r2SCAN meta-GGA run on stannic sulfide, two-dimensional (2D) nanosheet, biaxial strain ε∥ = +3% finished: lowest optical phonon at the zone centre (negative if imaginary) = 191.5 cm⁻¹
GGA-PBEsol run on Ta4NbN5 in P-6m2 finished: volume = 10.7 Å³/atom
DFT-LDA run on VSnSe4 in P-3m1, (0001) in-plane biaxial strain of -1.2% finished: net moment = 0.17 μB/atom
PET-OMAD-S (machine-learned potential) run on In2GaN2As in P3m1, +2% uniaxial strain along [0001] finished: energy relative to the unstrained cell = 2.710 meV/atom, uniaxial stress, positive in tension = 2.436 GPa
GGA-PBE run on ZrSnS4, sheet, -0.5% biaxial strain in its plane finished: ionization energy = 6.56 eV
r2SCAN meta-GGA run on ordered In0.5Ga0.25Al0.25Sb in R3m finished: energy of formation = -0.22 eV/atom
rSCAN run on In3PAs2 in P3m1 (remark: doubtful: it includes the strain energy of another functional's geometry) finished: energy of formation = -0.37 eV/atom
PET-OMat-S+D3(BJ) (machine-learned potential) run on BiSbSe2I2 in Pmn21, -1.5% biaxial strain in the (010) plane finished: volume = 30.6 Å³/atom